DFT results

When Cr2IrB2 (space group Pnnm) is calculated with r2SCAN, the shear modulus of elasticity is 143 GPa and the E is 352 GPa.